{"formula": "PbBiVO5", "sg": "C2/m", "xc": "r2SCAN", "remark": "without LO-TO splitting", "top zone-centre optical mode [cm⁻¹]": 859}